- AuAgBa4I2 (space group P2/m, no. 10): r²SCAN+rVV10 average Bader volume per Ba atom 32.2 Å³, average Bader volume per Ag atom 46.6 Å³, average Bader volume per Au atom 47.0 Å³, average Bader volume per I atom 54.4 Å³
- NbScGe (space group I4/mmm, no. 139): r2SCAN average Bader volume per Sc atom 12.1 Å³, average Bader volume per Nb atom 17.5 Å³, average Bader volume per Ge atom 27.0 Å³
- HgCdC2O6 (space group C2/c, no. 15): r2SCAN average Bader volume per Hg atom 18.4 Å³, average Bader volume per Cd atom 14.9 Å³, average Bader volume per C atom 3.2 Å³, average Bader volume per O atom 13.6 Å³
- Sn3O2F2 (space group Pnma, no. 62): r²SCAN+rVV10 average Bader volume per Sn atom 26.5 Å³, average Bader volume per O atom 13.0 Å³, average Bader volume per F atom 17.0 Å³
- TaZrYN3 (space group P2_1/m, no. 11): r2SCAN average Bader volume per Y atom 12.4 Å³, average Bader volume per Zr atom 11.8 Å³, average Bader volume per Ta atom 12.9 Å³, average Bader volume per N atom 12.4 Å³
- Cs3Sn2S2O8Cl3 (space group C2/m, no. 12): r2SCAN average Bader volume per Cs atom 37.6 Å³, average Bader volume per Sn atom 26.1 Å³, average Bader volume per S atom 3.6 Å³, average Bader volume per Cl atom 35.0 Å³, average Bader volume per O atom 17.1 Å³
- Ti6Fe5Pt (space group Cmmm): r2SCAN average Bader volume per Ti atom 10.0 Å³, average Bader volume per Fe atom 16.6 Å³, average Bader volume per Pt atom 23.2 Å³
- FrFeVF6 (space group Imma): r²SCAN+U average Bader volume per Fr atom 41.6 Å³, average Bader volume per Fe atom 9.6 Å³, average Bader volume per V atom 7.8 Å³, average Bader volume per F atom 14.7 Å³